Calculated properties

- the gas-phase dissociative ionization e⁻ + Mo(allyl)(CO) → Mo(CO) + allyl⁺ + 2 e⁻: ωB97M-V//ωB97X-D3(BJ) (remark: not checked against measurements; a ground state's spin is unsure) thermodynamic threshold (T = 0 K) 10.95 eV
- gas-phase dissociative ionization e⁻ + Ru(MeCp)H → RuH⁺ + MeCp + 2 e⁻: PBE0-D3(BJ)//ωB97X-D3(BJ) (remark: not checked against measurements; a ground state's spin is unsure) thermodynamic threshold (T = 0 K) 11.84 eV
- gas-phase ion-pair formation e⁻ + NiCl2(OMe2) → NiCl2⁻ + Me2O⁺ + e⁻: ωB97M-V//ωB97X-D3(BJ) (remark: not checked against measurements) thermodynamic threshold (T = 0 K) 7.68 eV
- I-loss channel forming SiClBr⁻ in DEA to gaseous SiClBrI: PBE0-D3(BJ)//ωB97X-D3(BJ) (remark: not checked against measurements) thermodynamic threshold (T = 0 K) 0.21 eV